Computed values

An O atom (bonded to 2 In, 1 Ga and 1 Zn; 3.08 Å from the defect) at an O vacancy (charge 0; the missing O was bonded to 1 In, 1 Ga and 2 Zn; nearest metals In at 1.7 Å, Zn at 1.9 Å, Zn at 2.1 Å, Ga at 2.6 Å and In at 3.3 Å) in amorphous-phase InGaZnO$_4$ was studied in HSE06 on r²SCAN geometries (remark: such values missed their lab check; a learned potential made the glass; the sign means little, as η is near 1), where its oxygen-17 quadrupolar coupling C_Q equals -2.13 MHz.